PW91 gives a neutral beryllium monovacancy (V_{Be}) in wurtzite beryllium oxide in P6₃mc (under +2.4% of biaxial strain in the (0001) plane, 36-atom cell, Be-rich) (remark: doubtful: it includes the strain energy of another functional's geometry) a formation energy of 8.5 eV.

PBE predicts that a neutral silicon monovacancy (V_{Si}) (site 2 of 2) in palladium silicide in P31m (27-atom cell, Pd-rich) has a formation energy of 0.6 eV.